compound & symmetry & case & functional & electron effective mass [m₀] \\
\hline
orthorhombic PbZn3Se2Te2 & Pmm2 & lattice fixed to that of CdZn3Se2Te2 & PBEsol & 0.24 \\